{"formula": "a-SiO₂ with 4.1 surface OH sites per nm²", "case": "band of the O-H stretch of weakly hydrogen-bonded OH bonded to Hf and Si (one mode per cell) at the reacting site before the step O-H* + (O)2HfCl2* → (O)3HfCl* + HCl (earlier: HfCl4 binds at O-H and loses Cl as HCl, then the grafted group loses Cl as HCl to another O-H), supercell cross-section 1.5 nm²", "xc": "rev-vdW-DF2", "remark": "such values missed their lab check in r2SCAN+rVV10; one small patch, and a learned potential made the glass", "harmonic vibrational frequency [cm-1]": 3505}